Simulation summary

orthorhombic Ag5Co6Ir (Cmmm) | r²SCAN+rVV10 | magnetic moment: 1.06 μB/atom